DFT (r2SCAN) gives a Cl1 Mg2 P1(110) slab in I-42d, #122 an E_surf of 0.57 J/m².